Computed values

Ti2CrPt2CuAl2 (space group P-4m2, #115) was studied in DFT (r2SCAN), where its cell parameter a equals 4.286 Å and its c equals 6.138 Å.

A neutral Ir-on-Ta antisite in TaIrO4 (space group C2/m) (48-atom cell, from the pure elements) was studied in DFT (r2SCAN), where its formation energy E_f equals 9.06 eV.

Within TASK, the neutral Cu_i defect in FrRuF6 (space group R-3m, #166) (24-atom cell) is found to have a total magnetization of the cell of 8 μB and a highest spin magnetic moment among all atomic sites of 2.250 μB.

Within r2SCAN+rVV10, the neutral Nb_i defect in Nb6Mn3O11 (space group P-3m1, #164) (40-atom cell, from the pure elements) (remark: not the ground state; doubtful: it includes the strain energy of another functional's geometry) is found to have a formation energy E_f of 2.48 eV.